Calculated properties

Task: estimate the r2SCAN+D3(BJ) result for a neutral S-on-Ag antisite in BaLaAgS3 [P21/m] (24-atom cell, from the pure elements).
Answer: formation enthalpy 1.19 eV

Q: What does PET-OMat-S (machine-learned potential) give for a neutral Sn vacancy (next to 4 S and 2 Se) in VSn3S6Se2 [Cm] (24-atom cell, from the pure elements)?
A: The formation enthalpy is 2.96 eV.

Task: estimate the SCAN+rVV10 result for the neutral point defect Ga_In (site 3 of 5) in ordered In₀.₆₂₅Ga₀.₃₇₅N [Pm, No. 6] (32-atom simulation cell, with respect to the elemental phases) (remark: doubtful: it includes the strain energy of another functional's geometry).
Answer: formation enthalpy -0.70 eV

Q: What does PBEsol give for a neutral Ba vacancy in BaFeP [P4/nmm] (24-atom cell, from the pure elements)?
A: The formation enthalpy is 2.18 eV.